Zn5TeSe4 (I-4m2) was studied in r2SCAN, where its mass density equals 5.37 g/cc, its E<sub>hull</sub> (compound itself excluded from the hull) equals 15 meV per atom and its cohesive energy per atom equals 2.75 eV atom⁻¹.